Simulation summary

1. Pd6PtCu (P4/mmm): DFT-r2SCAN ⟨V_Bader⟩(Pd) 14.8 Å³, ⟨V_Bader⟩(Pt) 16.8 Å³, ⟨V_Bader⟩(Cu) 11.2 Å³
2. CaLaAgGa (F4̄3m, #216): DFT-r2SCAN ⟨V_Bader⟩(Ca) 14.9 Å³, ⟨V_Bader⟩(La) 25.0 Å³, ⟨V_Bader⟩(Ag) 31.2 Å³, ⟨V_Bader⟩(Ga) 33.3 Å³
3. biphosphammite (NH₆PO₄): DFT-r2SCAN ⟨V_Bader⟩(N) 16.7 Å³, ⟨V_Bader⟩(H) 2.1 Å³, ⟨V_Bader⟩(P) 2.9 Å³, ⟨V_Bader⟩(O) 17.4 Å³
4. HfZr2Ru3 (P4/mmm): DFT-r2SCAN ⟨V_Bader⟩(Hf) 13.0 Å³, ⟨V_Bader⟩(Zr) 13.0 Å³, ⟨V_Bader⟩(Ru) 21.3 Å³
5. Ca₉O₂F₁₄ (P3̄, #147): DFT-r2SCAN ⟨V_Bader⟩(Ca) 11.9 Å³, ⟨V_Bader⟩(O) 16.9 Å³, ⟨V_Bader⟩(F) 15.8 Å³
6. Cs₂KSn₂Cl₇ (I4/mmm, #139): r2SCAN+rVV10 ⟨V_Bader⟩(Cs) 40.7 Å³, ⟨V_Bader⟩(K) 26.6 Å³, ⟨V_Bader⟩(Sn) 20.6 Å³, ⟨V_Bader⟩(Cl) 36.2 Å³
7. MoRu₅Ga₄ (P4/mmm, #123): DFT-r2SCAN ⟨V_Bader⟩(Mo) 13.1 Å³, ⟨V_Bader⟩(Ru) 16.1 Å³, ⟨V_Bader⟩(Ga) 10.9 Å³
8. Ta₃W (Cmcm, #63): DFT-r2SCAN ⟨V_Bader⟩(Ta) 16.5 Å³, ⟨V_Bader⟩(W) 20.1 Å³
9. Ru₄AuAl₅ (P4/mmm, #123): DFT-r2SCAN ⟨V_Bader⟩(Ru) 22.2 Å³, ⟨V_Bader⟩(Au) 22.8 Å³, ⟨V_Bader⟩(Al) 5.2 Å³
10. Cs2U3OsO12 (R-3m): DFT-r2SCAN ⟨V_Bader⟩(Cs) 40.5 Å³, ⟨V_Bader⟩(U) 14.7 Å³, ⟨V_Bader⟩(Os) 10.6 Å³, ⟨V_Bader⟩(O) 15.9 Å³
11. Mg₃In₁₁ (Immm, #71): DFT-r2SCAN ⟨V_Bader⟩(Mg) 9.9 Å³, ⟨V_Bader⟩(In) 30.2 Å³
12. LaRh₂As₂ (C2/m, #12): DFT-r2SCAN ⟨V_Bader⟩(La) 21.6 Å³, ⟨V_Bader⟩(Rh) 18.4 Å³, ⟨V_Bader⟩(As) 19.2 Å³
13. NaBa3TaS6 (R-3c): r2SCAN+rVV10 ⟨V_Bader⟩(Na) 9.5 Å³, ⟨V_Bader⟩(Ba) 26.3 Å³, ⟨V_Bader⟩(Ta) 11.8 Å³, ⟨V_Bader⟩(S) 31.1 Å³
14. KLiMnBr₆ (P312, #149): r2SCAN+U+rVV10 ⟨V_Bader⟩(K) 22.1 Å³, ⟨V_Bader⟩(Li) 3.6 Å³, ⟨V_Bader⟩(Mn) 9.8 Å³, ⟨V_Bader⟩(Br) 38.2 Å³
15. Na₃Pb₂PaSe₆ (C2/m, #12): r2SCAN+rVV10 ⟨V_Bader⟩(Na) 9.8 Å³, ⟨V_Bader⟩(Pb) 25.3 Å³, ⟨V_Bader⟩(Pa) 20.1 Å³, ⟨V_Bader⟩(Se) 37.0 Å³
16. LiFeW2O8 (C2/c): r2SCAN+U ⟨V_Bader⟩(Li) 3.2 Å³, ⟨V_Bader⟩(Fe) 7.6 Å³, ⟨V_Bader⟩(W) 8.8 Å³, ⟨V_Bader⟩(O) 12.8 Å³